{"compound": "AgAlO2", "space_group": "P63/mmc", "system": "at 8 GPa", "method": "optB88-vdW", "enthalpy relative to the I4mm phase [meV per atom]": -909.4}